Calculations on a Ga atom (bonded to 4 O at 1.81 to 1.86 Å) in low-density amorphous InGaZnO₄ (5.24 g/cm³) (quenched sample no. 5, free of defects) with LAK on r2SCAN geometries (remark: such values missed their lab check; a learned potential made the glass) yield a quadrupole coupling C_Q of ⁷¹Ga of -14.5 MHz.